MnP-type NiSi with W substituted on Ni sites at the (110) twin boundary (A = 0.68 nm² per solute) was studied in r²SCAN (remark: not checked against measurements), where its minimum segregation energy over all sites, relative to a substitutional site in bulk NiSi (negative if bound) equals -0.42 eV.